An In atom (bonded to 5 O; 3.47 Å from the defect) at interstitial H (charge -1; as H on metal; nearest metals Ga at 1.6 Å, Zn at 2.0 Å, Ga at 2.6 Å, Zn at 3.1 Å and In at 3.2 Å) in low-density amorphous InGaZnO4 (5.53 g/cm³) was studied in LAK on r²SCAN geometries (remark: such values missed their lab check, which had only other elements; a learned potential made the glass; usually not the lowest form at this charge), where its ¹¹⁵In C_Q equals -208 MHz.